Calculated properties

Task: estimate the r²SCAN+rVV10 result for Zr$_2$N$_2$Po (P6$_3$/mmc).
Answer: width of the clear window above the lowest plasmon 0.06 eV, width of the hyperbolic range of photon energy 0.61 eV, chroma C* 3, lightness L* 63, redness a* -2 and yellowness b* -2

Q: What does DFT (r2SCAN) give for CaNiZnSi (Cmcm)?
A: The volume is 17.6 Å³/atom.

Q: What does DFT (PBEsol) give for TiCoAl5 (P4/mmm)?
A: The energy of formation is -0.43 eV/atom.

Task: estimate the DFT (r2SCAN) result for BeSi$_3$P$_2$ (I$\bar{4}$m2).
Answer: net moment 0.00 μB/atom

Q: What does r²SCAN+rVV10 give for Li$_2$HgCl$_4$ (I$\bar{4}$2m)?
A: The static permittivity is 6.3.

Q: What does r²SCAN+rVV10 give for In2IBr (Pmmn)?
A: The density-of-states mass of the electrons is 0.40 mₑ, the electron mass in the lightest direction is 0.16 mₑ, the electron mass in the heaviest direction is 0.43 mₑ, the electrons' distance to the next band at their edge is 0.78 eV, the density-of-states mass of the holes is 0.57 mₑ and the hole mass in the lightest direction is 0.13 mₑ.

Q: What does hybrid DFT (HSE06) give for CsRbSnF$_4$ (Pnma)?
A: The calculated least direct gap is 2.24 eV.

Q: What does DFT (r2SCAN) give for SrPt$_2$As$_2$ (P2$_1$/c)?
A: The density is 10.41 g/cm³, the energy above competing phases is 65 meV/atom, the cohesive energy is 4.63 eV/atom and the states at Fermi level is 0.56 per eV per atom.

Task: estimate the hybrid DFT (HSE06) result for SnSeS (P-3m1).
Answer: calculated least direct gap 1.73 eV

Q: What does DFT (r2SCAN) give for Ca$_3$FeAs$_3$ (Pnma)?
A: The hole mass in the lightest direction is 2.81 mₑ, the hole mass in the heaviest direction is 5.33 mₑ, the density-of-states mass of the holes is 5.51 mₑ, the holes' distance to the next band at their edge is 0.00 eV, the holes' least distance to the next band, among the states near their edge is 0.00 eV and the distance from the holes' edge to the other spin's is 0.00 eV.

Q: What does r²SCAN+rVV10 give for RbTl$_3$Br$_4$ (Im$\bar{3}$m)?
A: The volume is 31.4 Å³/atom.

Q: What does r²SCAN+U give for Zn$_2$Mo$_3$O$_8$ (P6$_3$mc)?
A: The energy of formation is -1.85 eV/atom.